{"formula": "H₂O on EtCp-precovered Mo(110) (2.3 EtCp/nm²)", "case": "surface cell area 1.75 nm²", "xc": "rev-vdW-DF2", "shortest interfacial O–Mo bond, adsorbate O to surface Mo [angstrom]": 2.39, "d_max(O-H) within the adsorbate [angstrom]": 1.00}
{"formula": "a single Au adatom on Cu(100) under 1.5% of biaxial tension", "xc": "r2SCAN+rVV10", "remark": "this method missed its lab check on metal adatoms", "adsorption energy referenced to the isolated gas-phase atom (negative if bound) [eV]": -3.808}
{"formula": "N on O's site near the interface of amorphous Al2O3 on bixbyite In2O3(001)", "case": "7.2 Å into the bixbyite In2O3 from interface 1", "xc": "HSE06", "remark": "one site in one model; a metastable level; the defect moves or rebonds away from this site; includes a wider rearrangement of the stack; an unsure charge correction; this method missed its lab check", "ε(+4/+3) above EV of bixbyite In₂O₃ [eV]": 1.83}
{"formula": "interstitial hydrogen near the interface of a HfO₂ layer on In-terminated InAs(001)", "case": "1.3 Å into the InAs from interface 1, the upper cation-terminated (001) face of InAs against HfO2, bonded to 1 O at charge +1, bonded to 1 O at charge -1", "xc": "HISS", "remark": "one site in one model; one charge is only metastable; the H stays a proton, with its electrons on the stack's own atoms; its depth differs with its charge; the same calculation in HSE06 missed its lab check", "trap energy ET − EV for the +1/-1 transition, with respect to the InAs valence band [eV]": 1.18, "trap energy ET − EV for the 0/-1 transition, with respect to the InAs valence band [eV]": -0.34}
{"formula": "the reaction Rh(CH2CHCH2)3* → Rh(CH2CHCH2)2(CH2CHCH)* + H* on Rh(111) precovered with 5.1 O per nm²", "case": "1.57 nm² cell", "xc": "optB88-vdW//rev-vdW-DF2", "remark": "the same calculation in rev-vdW-DF2 missed its lab check on clean surfaces' barriers; it binds differently on the clean surface", "transition-state energy relative to that on the clean surface, both referenced to the gas phase [eV]": 0.08}
{"formula": "AlN(0001), with three F for every four top Al atoms", "case": "etch step *AlF2 + *N + HF(g) + H2O(g) → *AlF2-F + *N-H + H2O(g) (HF splitting its H-F bond over AlF2 and N, with H2O as the proton's relay), 1.00 nm² cell", "xc": "r2SCAN+rVV10", "remark": "not checked against measurements; the polar slab has an unscreened field", "co-adsorption energy of the two reactant molecules (negative if bound) [eV]": -4.33}
{"formula": "4H-carborundum", "case": "vacancy on the C sublattice neighboring Sc on the Si site (V_C–Sc_Si), hk configuration, C(h) and Si(k) sites, total magnetic moment 0 μ_B for q = +1 and 1 μ_B for q = 0", "xc": "DD-r2SCAN + one-dimensional multiphonon theory with HSE06 coupling", "remark": "from an extrapolated curve; other routes probably dominate; such values missed their lab check badly, and real capture can be far faster", "σn (direct multiphonon, 300 K, q = +1) [cm²]": 1.5e-20}
{"formula": "aqueous-phase reaction of NH₂O⁻ with the hydrogen-terminated Si10 cage that cleaves the SiH(OH)-Si bond at an edge site representing the (100) surface", "case": "3 additional explicit water molecules, 1 M etchant, associative mechanism", "xc": "ωB97M-V/C-PCM//B3LYP-D4", "remark": "this method missed its lab check; the change with temperature is unreliable", "log10(k_Eyring/s⁻¹) per bond at 80 °C with 1 mol/L etchant": 6.6}
{"formula": "clean W(110) surface", "case": "surface W atom (bonded to 10 W, and to O of the adsorbate; 0.1 Å above the adsorbate-free surface's top heavy atom) beside intact adsorbed H2O2, coverage 0.88 × 10¹⁴ cm⁻²", "xc": "r2SCAN+rVV10", "remark": "at best metastable, as a reacted form is lower", "shortest W–W bond length [angstrom]": 2.75, "maximum bond distance r_max(W–W) [angstrom]": 3.18, "W–O bond length to the adsorbate [angstrom]": 2.19}
{"formula": "Al₃InAs₄", "sg": "P4̄3m", "case": "Sn on the As site (Sn_As), ordered structure, atoms exchanged with the bulk elements", "xc": "r2SCAN with HSE06 band edges", "remark": "not checked against measurements", "defect formation energy E^f for a mid-gap Fermi level [eV]": 2.22, "most stable charge state with the Fermi level at midgap [e]": -1}
{"formula": "CoCl₂(101̄4) with one added CoCl₂ unit", "case": "ligand transfer Cl* + Hhfac → hfac* + HCl, which hands hfac to the added Co atom (originally bonded to 4 Cl), 1.49 nm² surface cell", "xc": "HSE06-D3(BJ)//r2SCAN+rVV10", "remark": "r2SCAN+rVV10 missed its lab check on barriers; a higher saddle may lie on the way", "energy barrier from the adsorbed state [eV]": 0.61, "energy of the transition state relative to the isolated reactants [eV]": -0.34, "ETS − E_products(ads) [eV]": 0.41, "overall barrier including desorption (largest rise from any state to a later one) [eV]": 0.61}
{"formula": "amorphous HfO₂ with 6.7 OH groups/nm²", "case": "Al atom (in C6H19AlN3; bonded to 3 N, and to O of the surface) of reacted Al(NMe2)3 (turned into C6H19AlN3 (with H from the slab, on Hf and O)), coverage 0.84 × 10¹⁴ cm⁻²", "xc": "r2SCAN ΔSCF on r2SCAN+rVV10 geometries", "remark": "its lab check passed, but had no case like this; one small patch, and a learned potential made the glass; its calibration, in a metal, may not carry over; other products may be lower", "binding energy Eb of the aluminum 2p3/2 level with respect to the vacuum level of the surface without adsorbates (calibrated to one measured line) [eV]": 78.72}
{"formula": "scission of surface-bound RuCl(CO)₃ into surface-bound RuCl(CO)₂ and CO on the Al/Ru termination of RuAl(110)", "xc": "harmonic transition-state theory on RPBE//rev-vdW-DF2", "log10(k1/s⁻¹), forward step, T = 200 °C": 13.0, "log10(k1/s⁻¹), forward step, T = 300 °C": 13.1, "log10(k1/s⁻¹), forward step, T = 400 °C": 13.1, "lg(k_rev/s⁻¹) at 300 °C, site-normalised, unit coverages": 7.4}
{"formula": "clean GaAs(110) slab", "case": "C atom (bonded to 3 H and C; one of 2 alike) of intact adsorbed AlMe2(OiPr), coverage 0.74 × 10¹⁴ cm⁻²", "xc": "PBEsol ΔSCF on r2SCAN+rVV10 geometries", "remark": "its lab check passed, but had no case like this", "binding energy Eb of the carbon 1s level with respect to the vacuum level of the surface without adsorbates (calibrated to one measured line) [eV]": 289.55}
{"formula": "gaseous RhCp(vtms)", "case": "name: (cyclopentadienyl)(vinyltrimethylsilane)rhodium", "xc": "ωB97M-V//ωB97X-D3(BJ)", "contribution of rhodium 4d atomic orbitals to the molecular orbital holding the excess electron in the rearranged anion [%]": 58, "contribution of carbon 2p atomic orbitals to the molecular orbital holding the excess electron in the rearranged anion [%]": 34, "excess-electron orbital RMS radius, rearranged anion [angstrom]": 1.8}
{"formula": "amorphous In-Ga oxide (In:Ga = 1:5)", "case": "Ga atom (bonded to 5 O; 3.98 Å from the defect) at interstitial H (charge -1; as H on metal; nearest metals Ga at 1.7 Å, In at 1.8 Å, Ga at 2.3 Å, In at 2.8 Å and Ga at 3.6 Å)", "xc": "r2SCAN", "remark": "such values missed their lab check; a learned potential made the glass; usually not the lowest form at this charge", "⁷¹Ga quadrupole coupling C_Q (eQV_zz/h) [MHz]": -15.2, "quadrupole asymmetry parameter η": 0.87}
{"formula": "amorphous SiO₂ with 4.1 OH/nm²", "case": "reaction O-H* + O-GeCl3* → (O)2GeCl2* + HCl (later ligand exchange; following O-H* + GeCl4 → O-GeCl3* + HCl; the grafted Ge is bonded to one O of the surface), 1.45 nm² surface cell", "xc": "ωB97M-V//r2SCAN+rVV10", "remark": "not checked against measurements; one patch of a glass that a learned potential made", "reaction energy ΔEr to the isolated products [eV]": 0.70, "ΔE_rxn (separated products, best site found) [eV]": 0.57, "surface reaction energy excluding product desorption [eV]": 0.43, "product desorption energy [eV]": 0.27}
{"formula": "surface V_Si on LaSi₂(101) (ThSi₂ prototype, Si termination)", "case": "bulk-truncated surface", "xc": "RPBE + transition-state theory with r2SCAN vibrations", "remark": "the same calculation in r2SCAN missed its lab check on pure metals' adatoms; its lowest form is 2 × Si vacancy plus Si adatom; a lower path may exist; a lower form of the defect may exist; may not be converged with the cell's size; another, rearranged cut of this plane is lower; this ideal face wouldn't be stable in equilibrium", "log10 of the defect diffusion coefficient in cm²/s at 300 °C perpendicular to [010]": -19.1}
{"formula": "iridium(111) carrying a quarter monolayer of oxygen in fcc hollows, (2×2)", "case": "band of the C-H stretch of CH2 bonded to two C (the 2nd highest in wavenumber of 3 such; one mode per cell) at the reacting site after the step Ru(EtCp)2 → C14H17Ru* + H* (Ru(EtCp)2 dissociates at a C-H bond of an ethyl's CH3), cell area 1.0 nm²", "xc": "r2SCAN+rVV10", "remark": "not checked against measurements; the product may have lower forms", "IR intensity per cell with the field normal to the surface [km/mol]": 6.2}
{"formula": "amorphous In-Ga-Zn oxide (In:Ga:Zn = 3:1:1)", "case": "Zn atom (bonded to 4 O at 1.91 to 2.06 Å), defect-free, quenched sample 7", "xc": "HSE06 on r2SCAN geometries", "remark": "such values missed their lab check; a learned potential made the glass", "nuclear quadrupole coupling constant C_Q of ⁶⁷Zn [MHz]": -20.2}
{"formula": "rock-salt MgO with 1 Ti on Mg sites and 1 Mg vacancy in a 16-formula-unit supercell", "case": "most stable configuration found, fully relaxed, I4/mmm symmetry, pseudocubic a ≤ b ≤ c", "xc": "PBEsol on r2SCAN+rVV10 geometries", "remark": "not checked against measurements", "average magnesium Born charge along a [e]": 1.99, "mean Born effective charge Z*bb of Mg [e]": 1.99, "mean Born effective charge Z*cc of Mg [e]": 1.98, "average titanium Born charge along a [e]": 4.78, "mean Born effective charge Z*bb of Ti [e]": 4.78, "mean Born effective charge Z*cc of Ti [e]": 4.56}
{"formula": "Si(100)-(2×1), with one Br on each dimer atom", "case": "etch step (*Si)2(*SiBr)SiBr + Cl(g) → (*Si)2SiBrCl + *SiBr• (Cl• breaking the Si-Si dimer bond), 1.18 nm² cell", "xc": "transition-state theory on HSE06-D3(BJ)//r2SCAN+rVV10", "remark": "this method missed its lab check on barriers; a barrierless path may exist; semilocal DFT tends to lower or remove radicals' barriers; without the halogen atom's spin-orbit coupling", "log10 r (r in s⁻¹ per free site) from the gas phase at 1 Torr, 25 °C": 3.6, "log10 r (r in s⁻¹ per free site) from the gas phase at 1 Torr, 250 °C": 3.9, "log10 r (r in s⁻¹ per free site) from the gas phase at 1 Torr, 600 °C": 4.2}
{"formula": "gaseous InMeF(dmp)", "case": "name: (3-dimethylaminopropyl)fluoro(methyl)indium", "xc": "G0W0@ωB97X-D3(BJ)//ωB97X-D3(BJ)", "binding energy of occupied level 1 counted down from the HOMO, degenerate levels counted once [eV]": 8.9}
{"formula": "initially bare monoclinic WO3(001), after replacing 3.7 O per nm² by 2 Br each", "case": "reaction O(surface) + 2 HBr(g) → 2 Br(surface) + H2O(g), 1.08 nm² cell", "xc": "rev-vdW-DF2//r2SCAN+rVV10", "remark": "not checked against measurements", "cumulative average reaction energy up to this coverage, starting from zero [eV]": -0.76, "mean ΔE_rxn from 2.8 nm⁻² up to this coverage [eV]": -1.10}
{"formula": "3-atom iron cluster on the (0001) surface of cobalt", "case": "best structure from the search, no reaction with the substrate", "xc": "r2SCAN+rVV10", "remark": "this method missed its lab check", "energy gain per atom on clustering of isolated adatoms (positive if clustering is favourable) [eV]": 0.21, "E_detach (one atom to an isolated adatom) [eV]": 0.49, "energy per atom above the bulk-metal reference [eV]": 0.59, "binding energy per atom relative to free atoms (positive = bound) [eV]": 4.30}
{"formula": "wurtzite GaN", "sg": "P63mc", "case": "Si on Ga's site next to interstitial N, charge +1, Cs symmetry", "xc": "PBEsol at r2SCAN's lattice", "bond length r(N–N) in the defect center [angstrom]": 1.346, "smallest bond length r(Si–N) at the defect centre [angstrom]": 1.711}
{"formula": "rutile tin(IV) oxide", "sg": "P4₂/mnm", "case": "Hg on the Sn site (Hg_Sn), charge 0, spin 1, about D2h symmetry, nucleus: Sn with 6 O at 2.06 to 2.07 Å, 5.73 Å from the atom with the most spin, mean of 8 alike", "xc": "HSE06", "remark": "the isotropic part lacks core polarization", "A(¹¹⁹Sn) principal value (smallest in magnitude) [MHz]": 6.60, "intermediate-magnitude principal value of the ¹¹⁹Sn hyperfine tensor [MHz]": 7.07, "tin-119 hyperfine tensor eigenvalue with the largest absolute value [MHz]": 7.19}
{"formula": "rutile TiO2", "sg": "P42/mnm", "case": "Cr on Ti's site, charge 0, spin 1, about C2 symmetry", "xc": "PBEsol on HSE06 geometries", "total spin-up minus spin-down population of the Cr atoms [electrons]": 1.85, "total spin-up minus spin-down population of the O atoms [electrons]": -0.01, "total spin-up minus spin-down population of the Ti atoms [electrons]": 0.16}
{"formula": "missing O atom near the interface of amorphous Al₂O₃ with amorphous SiO₂", "case": "within non-crystalline SiO₂, 0.5 Å from interface no. 1", "xc": "r2SCAN", "remark": "one site in one model; a metastable level in HSE06; the defect moves or rebonds away from this site; the same calculation in HSE06 missed its lab check", "-1/-2 trap level above the valence band edge of amorphous Al₂O₃ [eV]": 3.43}
{"formula": "H out-diffusion at Si-terminated ZrSi₂(021)", "case": "axes c < a < b, the most weakly bound atom of an adsorbed layer of 9.8 H atoms/nm² (6 per cell), with the others left on the surface, from its most stable site up to 2.58 Å deep to that on the surface, no tunneling", "xc": "BEEF-vdW + harmonic transition-state theory on rescaled rev-vdW-DF2 geometries and vibrations", "remark": "not checked against measurements", "log₁₀(k/s⁻¹) at 200 °C": 11.0, "log₁₀(k/s⁻¹) at 300 °C": 11.4, "log₁₀(k/s⁻¹) at 400 °C": 11.7}
{"formula": "amorphous Ga-Zn oxide (Ga:Zn = 2:1)", "case": "Zn atom (bonded to 4 O and 1 H; to 5 O without the defect; 1.92 Å from the defect) at an O vacancy holding one H (charge +1; as H on metal; the missing O was bonded to 2 Ga and 1 Zn; nearest metals Ga at 1.7 Å, Zn at 2.0 Å, Ga at 2.5 Å, Zn at 2.9 Å and Ga at 3.1 Å)", "xc": "HSE06 on r2SCAN geometries", "remark": "such values missed their lab check; a learned potential made the glass; includes a lasting rearrangement of the glass", "nuclear quadrupole coupling constant C_Q of ⁶⁷Zn [MHz]": 22.1}
{"formula": "ditantalum carbide (Ta₂C)", "sg": "P3̄m1", "case": "Ca diffusing by the vacancy mechanism, Ta-site substitutional–vacancy pair, vacancy also on the Ta site", "xc": "optB86b-vdW on r2SCAN geometries", "remark": "not checked against measurements; activation energies built on it missed their lab check", "Em in the (001) plane [eV]": 4.13, "upper bound on the 3D migration barrier [eV]": 6.62, "energy of the highest solute–vacancy exchange transition state above the lowest-energy solute–vacancy pair [eV]": 2.94}